tetragonal MnN [#139], biaxial ε$_{∥}$ = +2%, (100) plane; HSE06; magnetic moment 0.00 Bohr magnetons per atom
Hf2Zr2SSe7 [P3m1], +3% biaxial strain in the (0001) plane, other dimensions held; PBEsol0; computed E$_{gap}$ 1.86 eV